When dissolved Zr in Mo3Si (Pm-3n) (rich limits set by the pure elements or spontaneous vacancies, ignoring other compounds) is calculated with optB86b-vdW on r²SCAN geometries (remark: the same calculation in r2SCAN missed its lab check), the Mo-rich equilibrium activation enthalpy of diffusion via V_Mo, with its most stable site as the zero of energy is 5.04 eV and the Q (V_Mo mechanism, equilibrium, Si-rich, from the most stable site) is 4.63 eV.